DFT results

According to r²SCAN, a Zn atom (bonded to 4 O at 1.90 to 2.04 Å) in a-InZnO (In:Zn = 1:5) (defect-free, melt-quenched sample 6) (remark: such values missed their lab check; a learned potential made the glass) has a ⁶⁷Zn C_Q of 19.5 MHz and an EFG tensor asymmetry of 0.70.